Calculated properties

We ran r2SCAN+U on monoclinic Fe2PbKO3F3 (No. 7) and found that its lead of parallel spins over the best other order is -275 meV per magnetic atom.

When rhombohedral ZnCo2Fe2 (No. 166) is calculated with r2SCAN, the lead of parallel spins over the best other order is 161 meV per magnetic atom.

We ran r2SCAN+rVV10 on tetragonal FeLiSe2 (No. 122) and found that its lead of parallel spins over the best other order is -456 meV per magnetic atom.

We ran r2SCAN on orthorhombic Fe4Mn2Cs3As6 (No. 71) and found that its lead of parallel spins over the best other order is -397 meV per magnetic atom.

We ran r2SCAN+U+rVV10 on monoclinic CrNaPO4 (No. 11) and found that its lead of parallel spins over the best other order is -10.5 meV per magnetic atom.

When tetragonal CrMgRb2F6 (No. 123) is calculated with r2SCAN+U, the lead of parallel spins over the best other order is -5 meV per magnetic atom.

We ran r2SCAN+U on rhombohedral CrMn15O24 (No. 148) and found that its lead of parallel spins over the best other order is 7.2 meV per magnetic atom.

When monoclinic Cr5NaS8 (No. 10) is calculated with r2SCAN, the lead of parallel spins over the best other order is -13 meV per magnetic atom.

We ran r2SCAN+U on monoclinic FeMnO3 (No. 9) and found that its lead of parallel spins over the best other order is -136 meV per magnetic atom.

When NiMnBr4 (P21212) is calculated with r2SCAN+U+rVV10, the lead of parallel spins over the best other order is -47 meV per magnetic atom.

We ran r2SCAN+U on tetragonal OsCrO4 (No. 109) and found that its lead of parallel spins over the best other order is -54 meV per magnetic atom.

We ran r2SCAN on Tl2CuO4 (Cmce) and found that its lead of parallel spins over the best other order is -106 meV per magnetic atom.

We ran r2SCAN on MnCo2 (I4/mmm) and found that its lead of parallel spins over the best other order is 263.2 meV per magnetic atom.

When VOBr (R-3m) is calculated with r2SCAN+rVV10 (remark: the magnetic order is undecided), the lead of parallel spins over the best other order is 0.0 meV per magnetic atom.

We ran r2SCAN+U on tetragonal FeAsO4 (iron(III) arsenate) (No. 109) and found that its lead of parallel spins over the best other order is -90.6 meV per magnetic atom.

We ran r2SCAN+U on orthorhombic Fe2CrO4 (chromium ferrite) (No. 74) and found that its lead of parallel spins over the best other order is -144 meV per magnetic atom.